[r2SCAN+rVV10] organosilicate glass (SiCOH) with two methyl groups to three Si (modelled as Si27C18O45H54), reaction Si-CH3 + H2S → Si-SH + CH4 of one molecule with one Si-CH3 bond, at one 1.84 Å bond picked for a low product, with the attacked Si bonded to 3 O and 1 C, and the leaving C to 3 H and 1 Si at angles of 110°, 111° and 111° to the bond (remark: this method missed its lab check on reaction energies; the glass is a bond-switching model): reaction energy (from the free gas and the empty glass, with the by-product removed to the gas, negative if favourable) = -0.73 eV
[scalar-relativistic LDA] isolated system of one neutral neon atom and one neutral lutetium atom, lowest electronic state found, relative to the separate atoms (remark: not checked against measurements): interaction energy (3.25 Å apart) = -0.033 eV
[ωB97X-D3(BJ)] post-reaction complex for the gas-phase ligand metathesis SiH2I2 + AlH3 → SiH3I + AlH2I, singlet: Si-I distance (bond that the reaction breaks) = 3.79 Å, Si-I Mayer bond order (bond that the reaction breaks) = 0.04, Al-H distance (bond that the reaction breaks) = 3.36 Å, Al-H Mayer bond order (bond that the reaction breaks) = 0.00, Si-H distance (bond that the reaction forms) = 1.47 Å, Si-H Mayer bond order (bond that the reaction forms) = 0.95
[HSE06] orthorhombic disilicon dinitride oxide (space group Cmc2_1, No. 36), V_Si, net spin 0 μB at charge -2 and 1 μB at charge -3, in a metastable form at charge -3 (remark: a lower electronic state was found; one vibration describes it poorly; such values missed their lab check): Huang Rhys factor (charge -2, from the geometry of charge -3) = 32, effective phonon energy (charge -2, along the -2/-3 configuration coordinate) = 75 meV, Huang Rhys factor (charge -3, from the geometry of charge -2) = 100, effective phonon energy (charge -3, along the -2/-3 configuration coordinate) = 32 meV